| compound | system | method | remark | result |
|---|---|---|---|---|
| gas-phase dissociation AlMe2I⁻ → AlMe2⁻ + I | - | ωB97M-V//ωB97X-D3(BJ) | not checked against measurements | dissociation energy at 0 K 3.33 eV |
| clean (100) surface of silicon with p(2×2) ordering of buckled dimers | S atom (in C2H5S; bonded to C, and to Si of the surface) of reacted EtSH (split into C2H5S (on Si) and H (on Si)), coverage 0.85 × 10¹⁴ cm⁻² | HSE06 ΔSCF on r²SCAN+rVV10 geometries | not checked against measurements; other products may be lower | core-level S 2p3/2 binding-energy shift (relative to S bonded to H and C in gaseous EtSH) -2.02 eV |
| HfCl4 adsorbed on bare Si0.5Ge0.5(100), with buckled dimers (p(2×2)) | coverage 0.82 per nm², intact | r²SCAN+rVV10 | this method missed its lab check; one random arrangement of the alloy | adsorption energy (negative if bound) -1.48 eV |
| fragmentation pathway [MoBr5]⁺ → MoBr4 + [Br]⁺ (gas phase) | - | ωB97M-V//ωB97X-D3(BJ) | not checked against measurements; unsure, as CCSD(T) disagrees; a ground state's spin is unsure | dissociation energy at 0 K 3.57 eV |